Simulation summary

compound  functional  superconducting temperature by isotropic Eliashberg theory, with spin-orbit coupling [K]
C11b tungsten disilicide  isotropic Eliashberg theory in PBEsol, with spin-orbit coupling  0.0